Relaxed structures from a DFT study of an In dangling bond (backed by two As and one O) near the interface of Al2O3 on In-terminated InAs(001)

They can include metastable forms and reference structures, such as a clean host or a free molecule. Learned potentials proposed many of the starting structures, and made any amorphous part.

A reaction's end (Al62As40H3In48O104, charge +1), relaxed in r2SCAN:
257
Lattice="12.2171 0 0 0 12.2171 0 -0.1269 -0.2775 28.9809" pbc="T T T"
O 10.161 10 0.034
In 3.245 5.512 0.052
In 2.687 0.158 0.333
In 6.314 8.771 0.524
In 11.977 8.993 0.486
In 8.864 6.128 0.602
In 6.13 2.999 0.685
In 9.286 11.811 0.671
As 1.389 4.18 1.445
As 4.457 7.333 1.655
As 1.458 10.555 1.777
As 10.759 1.342 1.909
As 4.394 1.454 1.88
As 10.642 7.362 2.032
As 7.426 10.604 2.003
As 7.536 4.557 2.188
In 0.068 5.761 3.248
In 2.998 8.954 3.225
In 2.853 2.99 3.342
In 9.171 2.901 3.403
In 9.064 9.004 3.393
In 5.887 6.048 3.525
In 0.027 12.038 3.454
In 5.898 12.132 3.46
As 1.49 7.417 4.788
As 1.482 1.403 4.945
As 7.559 1.391 4.882
As 4.394 4.432 4.945
As 10.711 4.404 4.903
As 7.522 7.539 4.948
As 4.442 10.474 4.877
As 10.624 10.521 4.897
In 6.016 2.915 6.41
In 9.099 5.95 6.36
In 12.156 8.932 6.358
In 2.984 12.045 6.427
In 9.072 12.052 6.415
In 12.142 2.873 6.48
In 2.94 5.992 6.484
In 6.022 9.055 6.47
As 4.52 1.356 7.94
As 7.562 4.447 7.906
As 10.609 7.448 7.922
As 1.43 10.509 7.894
As 10.575 1.367 7.957
As 1.427 4.425 7.986
As 4.53 7.49 7.974
As 7.548 10.572 7.988
In 3.018 9.071 9.437
In 12.118 12.031 9.428
In 2.979 2.883 9.46
In 9.054 2.923 9.463
In 6.051 5.935 9.496
In 12.071 5.901 9.504
In 9.08 8.984 9.452
In 6.041 12.109 9.536
As 1.491 7.465 10.844
As 1.409 1.363 10.964
As 7.554 1.454 11.049
As 4.529 4.359 10.996
As 7.579 7.462 11.015
As 10.607 10.527 10.957
As 4.48 10.599 11.031
As 10.557 4.374 11.081
In 2.954 5.938 12.393
In 0.022 8.993 12.352
In 6.02 9.006 12.496
In 9.107 12.091 12.476
In 2.961 -0.044 12.554
In 12.098 2.799 12.571
In 9.097 5.979 12.62
In 6.013 2.908 12.658
As 4.378 7.5 13.905
As 10.824 7.5 13.902
As 7.489 10.655 13.932
As 1.436 4.42 13.968
As 1.405 10.568 13.96
As 10.649 1.221 14.192
As 4.456 1.381 14.218
As 7.462 4.533 14.206
In 9.213 9.162 15.155
In 8.778 2.596 15.381
In 3.184 3.282 15.521
In -0.003 5.936 15.521
In 2.928 9.142 15.507
In 5.72 6.007 15.629
H 8.225 7.727 15.66
In 12.009 11.668 15.713
In 5.893 11.877 15.715
O 7.201 1.333 16.011
O 4.726 10.091 16.121
O 10.996 9.905 16.265
O 4.005 5.007 16.506
O 10.85 5.117 16.724
O 6.366 7.54 16.939
O 1.373 6.698 16.994
O 3.754 7.703 17.134
O 1.171 0.071 17.224
Al 5.146 8.764 17.214
O 2.388 2.608 17.338
O 8.277 9.829 17.254
O 8.927 2.682 17.431
O 1.74 9.63 17.477
Al 3.023 6.093 17.571
O 9.738 7.741 17.591
Al 7.946 8.085 17.558
Al 9.782 5.962 17.73
Al 7.25 1.363 17.778
O 11.457 1.8 17.806
O 8.131 5.356 17.85
O 6 0.083 17.944
Al 0.925 1.683 17.925
Al 10.746 9.197 17.854
Al 1.334 8.071 18.122
O 8.655 0.473 18.45
Al 1.843 11.145 18.384
Al 8.661 10.964 18.52
Al 8.203 3.789 18.58
O 5.678 9.63 18.609
Al 9.975 1.766 18.712
O 6.715 2.794 18.747
O 10.421 10.666 18.802
O 12.003 8.46 18.916
O 3.406 11.488 18.941
Al 2.936 3.131 18.957
O 2.61 4.87 18.951
Al 5.083 11.246 18.99
O 2.422 7.355 19.31
O 7.565 7.738 19.298
O 5.5 5.135 19.44
O 10.044 5.91 19.468
O 1.597 2.122 19.593
O 9.199 3.061 19.874
Al 6.384 6.518 19.853
O 0.772 11.53 19.882
O 8.026 10.25 19.956
O 4.222 2.646 20.102
Al 5.784 3.551 20.053
Al 6.567 9.17 20.178
Al 11.18 11.524 20.15
O 10.599 0.948 20.316
O 0.243 6.186 20.348
Al 1.952 5.703 20.416
O 5.274 7.825 20.357
O 11.551 3.401 20.483
Al 11.139 5.049 20.521
Al 3.562 7.919 20.532
Al 11.643 7.828 20.565
Al 9.078 6.634 20.814
O 5.538 10.799 20.767
Al 0.84 2.801 21.029
O 9.895 8.182 20.952
O 7.475 6.084 21.204
O 2.976 9.42 21.242
Al 1.533 -0.057 21.41
Al 10.096 2.412 21.365
Al 8.928 9.755 21.421
O 3.097 6.522 21.502
O 10.605 10.553 21.53
O 3.292 0.093 21.639
O 5.933 1.086 21.647
Al 4.232 1.645 21.644
O 6.689 3.591 21.589
O 1.734 4.227 21.574
O 10.127 5.548 21.859
O 7.347 8.834 21.922
Al 4.083 10.656 21.926
O 0.293 8.284 21.978
O 0.83 1.407 22.1
Al 6.592 11.728 22.218
O 8.772 1.709 22.376
O 8.275 11.185 22.356
Al 1.661 9.337 22.516
O 0.85 10.938 22.472
Al 7.066 2.17 22.599
Al 7.095 5.168 22.667
O 10.982 2.99 22.932
O 3.915 2.69 22.971
O 5.297 5.2 22.987
Al 4.036 6.427 22.959
Al 11.423 10.776 23.101
O 4.809 7.947 23.185
O 5.373 10.921 23.174
Al 1.502 4.588 23.346
O 0.132 5.624 23.418
Al 6.519 8.204 23.359
Al 8.979 0.217 23.451
O 10.852 0.229 23.511
O 8.482 4.419 23.505
Al 12.074 1.706 23.639
Al 10.436 4.985 23.571
O 3.02 10.398 23.61
O 7.14 0.612 23.792
Al 0.011 7.442 23.786
Al 4.847 3.768 23.92
O 7.237 6.662 23.925
O 1.783 8.233 23.859
O 2.856 5.568 24.036
O 6.455 2.943 24.23
O 11.489 9.384 24.188
O 1.082 3.143 24.258
O 10.462 6.742 24.29
Al 4.276 11.311 24.447
Al 8.334 3.56 25.022
O 6.608 9.072 24.98
O 8.933 11.376 24.965
O 4.521 0.684 25.058
Al 2.681 9.18 25.071
O 0.662 0.891 25.221
O 10.045 4.115 25.324
Al 6.509 1.264 25.363
O 4.567 4.573 25.544
Al 7.513 10.47 25.552
Al 3.396 5.957 25.715
Al 7.347 6.568 25.686
O 0.339 7.499 25.695
O 3.57 7.752 25.797
O 4.238 10.153 25.784
O 8.187 2.011 25.921
Al 1.334 2.457 25.854
Al 11.994 9.282 25.908
Al 10.497 6.919 26.02
O 1.447 10.141 26.022
Al 5.201 8.451 26.186
O 6.472 11.736 26.244
O 7.327 4.655 26.271
O 11.397 10.934 26.429
Al 0.7 11.786 26.414
O 5.882 6.887 26.528
O 8.786 7.103 26.49
Al 4.098 1.384 26.625
Al 9.719 11.216 26.557
O 5.64 2.252 26.701
O 2.8 2.426 26.699
Al 5.59 4.017 26.831
Al 10.917 4.005 26.828
O 8.472 9.969 26.935
O 0.185 3.101 26.993
O 2.287 5.617 27.04
O 10.764 8.44 26.975
H 7.932 4.799 27.108
O 11.373 5.693 27.079
Al 5.125 10.984 27.129
Al 0.752 6.561 27.166
Al 8.741 1.814 27.639
O 4.043 -0.026 27.739
O 9.512 0.235 27.737
O 5.522 9.402 27.733
Al 9.136 8.587 27.794
O 0.987 0.374 27.986
O 10.059 2.953 27.959
H 8.749 4.976 28.054
O 5 4.279 28.445
O 0.994 7.508 28.562
O 7.519 1.686 28.83
In 11.972 2.068 28.824
O 8.015 7.731 28.918

A reaction's end (Al62As40H3In48O104, charge +1), relaxed in r2SCAN:
257
Lattice="12.2171 0 0 0 12.2171 0 -0.1269 -0.2775 28.9809" pbc="T T T"
In 3.327 5.396 0.029
In 2.687 0.166 0.32
In 6.267 8.786 0.531
In 11.923 9.088 0.543
In 6.157 2.928 0.61
In 8.867 6.145 0.624
In 9.197 11.853 0.628
As 1.389 4.191 1.439
As 4.429 7.309 1.639
As 1.468 10.578 1.798
As 10.734 1.314 1.909
As 4.387 1.469 1.87
As 7.4 10.605 2.002
As 7.526 4.532 2.123
As 10.631 7.414 2.074
In 2.995 8.942 3.227
In 2.851 3.002 3.344
In 0.067 5.794 3.256
In 9.171 2.909 3.38
In 9.048 9.039 3.425
In 5.896 6.04 3.485
In 0.017 12.051 3.468
In 5.881 12.145 3.458
As 1.492 7.425 4.806
As 1.483 1.413 4.947
As 7.555 1.405 4.87
As 4.404 4.443 4.935
As 10.707 4.409 4.889
As 7.513 7.528 4.937
As 4.437 10.474 4.873
As 10.619 10.543 4.92
In 6.015 2.92 6.406
In 9.098 5.951 6.357
In 12.148 8.939 6.368
In 2.982 12.047 6.426
In 9.063 12.076 6.423
In 12.14 2.885 6.477
In 2.952 5.994 6.487
In 6.02 9.051 6.464
As 4.52 1.359 7.936
As 7.56 4.45 7.904
As 10.604 7.448 7.924
As 1.428 10.515 7.897
As 10.576 1.381 7.961
As 1.43 4.431 7.984
As 4.533 7.495 7.98
As 7.544 10.574 7.981
In 3.017 9.075 9.441
In 12.117 12.038 9.43
In 2.979 2.885 9.459
In 9.052 2.932 9.469
In 6.054 5.937 9.5
In 12.072 5.905 9.505
In 9.077 8.989 9.452
In 6.039 12.109 9.534
As 1.492 7.467 10.846
As 1.411 1.366 10.966
As 7.553 1.454 11.047
As 4.53 4.359 10.995
As 7.581 7.465 11.019
As 10.608 10.529 10.956
As 4.48 10.602 11.034
As 10.559 4.379 11.084
In 2.954 5.937 12.395
In 0.022 8.996 12.354
In 6.017 9.006 12.499
In 9.107 12.093 12.476
In 2.963 -0.04 12.559
In 12.099 2.801 12.573
In 9.1 5.983 12.625
In 6.012 2.906 12.66
As 4.378 7.497 13.907
As 10.831 7.5 13.906
As 7.49 10.656 13.93
As 1.441 4.417 13.971
As 1.409 10.57 13.962
As 10.652 1.222 14.192
As 4.46 1.38 14.226
As 7.464 4.531 14.205
In 9.21 9.159 15.153
In 8.781 2.596 15.383
In 3.184 3.277 15.532
In 0.006 5.935 15.524
In 2.931 9.141 15.51
In 5.721 6.001 15.631
H 8.23 7.72 15.648
In 12.015 11.671 15.716
In 5.901 11.872 15.722
O 7.208 1.329 16.014
O 4.732 10.087 16.121
O 10.997 9.907 16.256
O 4.008 5.002 16.514
O 10.865 5.119 16.735
O 6.373 7.54 16.926
O 1.383 6.693 16.994
O 3.759 7.698 17.139
O 1.173 0.076 17.228
Al 5.151 8.758 17.213
O 8.277 9.826 17.252
O 2.394 2.607 17.352
O 8.94 2.67 17.432
O 1.742 9.629 17.475
Al 3.03 6.089 17.581
O 9.736 7.741 17.59
Al 7.944 8.082 17.566
Al 9.79 5.964 17.735
Al 7.267 1.357 17.782
O 11.473 1.817 17.821
O 8.146 5.346 17.847
Al 10.748 9.195 17.843
O 6.023 0.069 17.947
Al 0.937 1.683 17.949
Al 1.341 8.068 18.12
Al 1.852 11.145 18.382
O 8.669 0.467 18.458
Al 8.664 10.957 18.522
Al 8.223 3.783 18.58
O 5.676 9.615 18.615
Al 9.99 1.761 18.72
O 6.739 2.787 18.752
O 10.427 10.661 18.795
O 12.002 8.446 18.899
O 3.419 11.49 18.921
Al 2.952 3.135 18.964
O 2.619 4.871 18.965
Al 5.093 11.237 18.991
O 2.424 7.355 19.315
O 7.557 7.725 19.299
O 5.511 5.127 19.442
O 10.054 5.914 19.475
O 1.615 2.133 19.622
O 9.238 3.074 19.872
Al 6.388 6.507 19.875
O 0.779 11.541 19.876
O 8.03 10.23 19.951
O 4.246 2.636 20.082
Al 5.805 3.543 20.054
Al 11.185 11.518 20.144
Al 6.568 9.16 20.185
O 10.613 0.944 20.32
O 0.245 6.164 20.34
Al 1.96 5.702 20.435
O 5.279 7.816 20.381
Al 11.141 5.026 20.515
Al 11.63 7.801 20.537
Al 3.567 7.919 20.532
O 11.575 3.384 20.553
Al 9.084 6.611 20.836
O 5.543 10.793 20.766
O 9.893 8.163 20.956
Al 0.888 2.82 21.075
O 7.48 6.064 21.22
O 2.983 9.426 21.228
Al 1.527 -0.035 21.409
Al 10.112 2.404 21.38
Al 8.93 9.737 21.419
O 3.107 6.529 21.511
O 10.602 10.545 21.516
O 3.288 0.096 21.611
Al 4.24 1.639 21.623
O 6.71 3.578 21.584
O 1.759 4.254 21.616
O 5.939 1.082 21.653
O 10.131 5.511 21.861
O 0.285 8.28 21.937
O 7.351 8.815 21.928
Al 4.08 10.668 21.921
O 0.833 1.421 22.136
Al 6.6 11.725 22.22
O 8.279 11.166 22.346
O 8.783 1.682 22.353
O 0.836 10.945 22.45
Al 1.641 9.345 22.462
Al 7.084 2.163 22.608
Al 7.103 5.133 22.686
O 3.855 2.688 22.923
O 10.966 3.007 23.005
O 5.301 5.16 23.005
Al 4.058 6.409 22.961
Al 11.413 10.779 23.085
O 4.82 7.926 23.232
O 5.365 10.94 23.172
Al 8.984 0.2 23.443
Al 1.567 4.63 23.409
O 0.162 5.631 23.442
Al 6.541 8.161 23.366
O 10.856 0.229 23.512
O 8.482 4.349 23.526
Al 10.457 4.936 23.562
O 3.008 10.441 23.588
Al 12.075 1.72 23.675
O 7.165 0.578 23.791
Al 0.022 7.453 23.757
O 1.755 8.278 23.82
Al 4.809 3.711 23.913
O 7.245 6.62 23.92
O 2.919 5.629 24.101
O 6.379 2.852 24.199
O 10.457 6.737 24.239
O 11.46 9.382 24.161
O 1.12 3.171 24.302
Al 4.262 11.358 24.43
O 8.936 11.328 24.944
O 6.577 9.056 24.972
Al 2.628 9.245 25.028
O 4.495 0.725 25.055
Al 8.32 3.64 25.126
O 0.606 0.937 25.268
Al 6.5 1.269 25.335
O 10.055 4.239 25.392
Al 7.486 10.462 25.516
O 4.498 4.392 25.556
Al 7.217 6.375 25.69
O 0.342 7.529 25.662
Al 3.689 6.036 25.766
O 3.437 7.863 25.831
O 4.223 10.2 25.758
O 8.193 2.024 25.916
Al 1.337 2.484 25.903
Al 10.317 6.955 25.931
Al 11.951 9.283 25.881
O 1.404 10.179 25.99
Al 5.117 8.486 26.08
O 7.231 4.629 26.175
O 5.557 6.754 26.234
O 6.456 11.73 26.214
O 8.63 7.1 26.447
O 11.367 10.909 26.44
Al 0.652 11.796 26.424
Al 9.687 11.173 26.549
Al 4.108 1.366 26.656
O 5.676 2.18 26.762
O 2.755 2.333 26.823
Al 5.668 3.959 26.774
Al 10.875 3.973 26.885
O 10.65 8.421 26.88
O 8.398 9.977 26.936
O 0.193 3.175 27.035
O 2.456 5.714 27.063
Al 0.999 6.736 27.073
Al 5.135 10.956 27.116
O 11.433 5.754 27.165
Al 8.724 1.773 27.621
O 9.521 0.214 27.703
O 5.517 9.338 27.669
O 4.064 -0.063 27.76
Al 9.053 8.585 27.773
O 0.939 0.35 28.014
O 10.055 2.884 27.972
H 9.324 5.161 28.14
H 11.19 6.015 28.072
O 5.06 4.239 28.404
O 0.874 7.604 28.514
O 7.57 1.534 28.88
In 11.981 2.045 28.853
O 7.945 7.707 28.894
O 9.975 9.726 28.973

A reaction's end (Al62As40H3In48O104, charge +1), relaxed in r2SCAN:
257
Lattice="12.2171 0 0 0 12.2171 0 -0.1269 -0.2775 28.9809" pbc="T T T"
In 3.288 5.444 0.012
O 10.11 10.037 0.024
In 2.701 0.174 0.326
In 11.962 9.108 0.397
In 6.13 2.891 0.475
In 6.283 8.764 0.501
In 9.178 11.894 0.595
In 8.868 6.366 1.055
As 1.391 4.178 1.426
As 4.445 7.308 1.632
As 1.476 10.571 1.766
As 10.732 1.323 1.896
As 4.417 1.479 1.86
As 7.413 10.602 1.984
As 7.506 4.463 2.079
As 10.804 7.552 2.175
In 3.009 8.952 3.208
In 2.872 3.013 3.324
In 0.132 5.757 3.27
In 9.188 2.908 3.391
In 0.043 12.056 3.434
In 5.906 12.142 3.445
In 5.899 6.016 3.471
In 9.073 9.123 3.467
As 1.528 7.43 4.809
As 1.5 1.42 4.926
As 7.568 1.404 4.871
As 4.417 4.438 4.939
As 10.717 4.422 4.885
As 7.531 7.529 4.902
As 4.447 10.483 4.86
As 10.66 10.589 4.95
In 6.03 2.918 6.41
In 9.107 5.966 6.354
In 12.174 8.939 6.369
In 6.031 9.048 6.441
In 2.992 12.054 6.417
In 9.075 12.097 6.446
In 12.156 2.886 6.464
In 2.978 6.002 6.496
As 4.528 1.36 7.935
As 7.574 4.458 7.9
As 10.617 7.456 7.92
As 1.445 10.522 7.896
As 10.595 1.399 7.968
As 1.442 4.434 7.975
As 4.556 7.504 7.981
As 7.551 10.569 7.971
In 3.031 9.081 9.442
In 12.128 12.041 9.431
In 2.986 2.887 9.458
In 9.063 2.943 9.475
In 6.068 5.941 9.503
In 12.084 5.906 9.502
In 9.085 8.992 9.451
In 6.045 12.104 9.531
As 1.503 7.471 10.842
As 1.419 1.369 10.966
As 7.56 1.454 11.04
As 4.537 4.363 10.991
As 7.591 7.469 11.022
As 10.616 10.532 10.953
As 4.489 10.604 11.039
As 10.569 4.387 11.086
In 2.965 5.943 12.396
In 0.031 8.998 12.354
In 6.024 9.005 12.508
In 9.111 12.091 12.476
In 2.962 -0.043 12.563
In 12.103 2.802 12.576
In 9.107 5.986 12.631
In 6.016 2.905 12.655
As 4.386 7.496 13.917
As 10.835 7.507 13.906
As 7.493 10.659 13.936
As 1.445 4.424 13.966
As 1.409 10.568 13.97
As 10.653 1.219 14.19
As 4.459 1.384 14.221
As 7.465 4.528 14.201
In 9.205 9.153 15.164
In 8.775 2.587 15.378
In 3.186 3.285 15.529
In 0.006 5.938 15.523
In 2.928 9.135 15.523
In 5.732 5.998 15.646
H 8.227 7.71 15.641
In 12.006 11.667 15.726
In 5.887 11.873 15.722
O 7.196 1.326 16.01
O 4.731 10.085 16.125
O 10.993 9.901 16.267
O 4.008 5.008 16.514
O 10.871 5.112 16.731
O 6.376 7.54 16.939
O 1.381 6.702 16.991
O 3.764 7.701 17.143
O 1.179 0.067 17.224
Al 5.155 8.761 17.221
O 2.381 2.611 17.339
O 8.284 9.81 17.265
O 8.925 2.669 17.425
O 1.736 9.624 17.477
Al 3.027 6.095 17.582
O 9.737 7.728 17.592
Al 7.947 8.068 17.586
Al 9.785 5.948 17.727
Al 7.247 1.357 17.779
O 11.45 1.776 17.792
O 8.134 5.339 17.81
O 5.997 0.076 17.945
Al 0.92 1.678 17.925
Al 10.736 9.192 17.856
Al 1.324 8.068 18.127
O 8.649 0.462 18.45
Al 1.844 11.139 18.388
Al 8.657 10.953 18.529
Al 8.199 3.784 18.569
O 5.692 9.623 18.616
Al 9.972 1.754 18.708
O 6.709 2.791 18.738
O 10.418 10.661 18.803
O 11.995 8.457 18.919
O 3.41 11.469 18.94
Al 2.928 3.132 18.96
O 2.603 4.871 18.956
Al 5.088 11.236 18.999
O 2.415 7.354 19.314
O 7.565 7.709 19.321
O 5.502 5.13 19.438
O 10.013 5.89 19.47
O 1.587 2.121 19.591
O 9.19 3.049 19.863
Al 6.367 6.51 19.893
O 0.77 11.524 19.881
O 8.027 10.228 19.961
O 4.217 2.641 20.095
Al 5.782 3.543 20.053
Al 6.562 9.164 20.2
Al 11.178 11.516 20.151
O 10.601 0.942 20.31
O 0.225 6.183 20.344
Al 1.937 5.7 20.422
O 5.262 7.826 20.366
O 11.538 3.397 20.47
Al 11.121 5.043 20.522
Al 3.551 7.917 20.541
Al 11.635 7.826 20.57
Al 9.056 6.627 20.819
O 5.539 10.792 20.774
Al 0.824 2.796 21.028
O 9.891 8.169 20.957
O 7.457 6.081 21.241
O 2.971 9.418 21.251
Al 1.528 -0.062 21.411
Al 10.083 2.403 21.358
Al 8.923 9.741 21.432
O 3.088 6.517 21.505
O 10.602 10.543 21.529
O 3.284 0.088 21.633
Al 4.215 1.648 21.646
O 6.677 3.588 21.587
O 1.71 4.227 21.572
O 5.915 1.089 21.666
O 10.107 5.535 21.863
O 7.347 8.816 21.939
Al 4.08 10.658 21.93
O 0.294 8.275 21.98
O 0.826 1.402 22.099
Al 6.59 11.738 22.239
O 8.761 1.688 22.351
O 8.27 11.173 22.355
Al 1.657 9.335 22.526
O 0.843 10.934 22.472
Al 7.063 2.179 22.609
Al 7.082 5.157 22.706
O 3.829 2.701 22.949
O 10.981 2.979 22.92
O 5.278 5.182 23.002
Al 4.029 6.42 22.965
Al 11.418 10.771 23.1
O 4.819 7.93 23.193
O 5.356 10.941 23.181
Al 1.489 4.576 23.348
Al 8.977 0.213 23.443
O 0.116 5.612 23.415
Al 6.536 8.171 23.388
O 10.851 0.225 23.51
O 8.458 4.353 23.507
Al 12.068 1.698 23.636
Al 10.429 4.968 23.569
O 3.011 10.398 23.615
O 7.152 0.59 23.796
Al 0.001 7.431 23.78
Al 4.791 3.745 23.914
O 1.776 8.23 23.869
O 2.83 5.574 24.034
O 7.238 6.636 23.972
O 6.348 2.868 24.204
O 11.485 9.376 24.183
O 1.063 3.139 24.279
O 10.45 6.739 24.29
Al 4.259 11.327 24.452
O 6.594 9.092 24.978
O 8.946 11.36 24.954
O 4.508 0.702 25.076
Al 8.329 3.628 25.101
Al 2.693 9.174 25.07
O 0.671 0.868 25.217
Al 6.494 1.286 25.34
O 10.071 4.135 25.312
O 4.504 4.537 25.548
Al 7.507 10.483 25.539
Al 3.379 5.947 25.713
O 0.32 7.486 25.693
Al 7.345 6.42 25.754
O 3.582 7.744 25.792
O 4.228 10.162 25.787
O 8.178 2.018 25.901
Al 1.323 2.431 25.864
Al 12 9.268 25.895
Al 10.495 6.912 26.021
O 1.453 10.123 26.025
O 7.278 4.639 26.164
Al 5.223 8.439 26.175
O 6.472 11.75 26.238
O 11.41 10.909 26.427
Al 0.709 11.766 26.412
O 8.786 7.069 26.538
Al 9.734 11.204 26.539
Al 4.106 1.41 26.643
O 5.888 6.884 26.567
O 2.769 2.405 26.747
O 5.658 2.264 26.754
Al 10.92 4.01 26.82
Al 5.675 4.08 26.763
O 8.46 9.981 26.935
O 0.139 3.04 26.999
O 10.753 8.443 26.977
O 2.272 5.627 27.051
O 11.377 5.69 27.1
Al 5.127 10.991 27.115
Al 0.746 6.576 27.178
Al 8.752 1.813 27.592
O 9.614 0.277 27.679
O 5.529 9.41 27.723
O 4.064 -0.013 27.752
Al 9.118 8.583 27.784
H 8.824 5.533 27.886
O 0.98 0.349 27.993
O 9.975 3.043 27.964
H 8.966 4.867 28.238
O 5.033 4.275 28.397
O 0.966 7.571 28.544
O 7.593 1.494 28.843
In 11.936 2.027 28.818
O 8.021 7.717 28.953
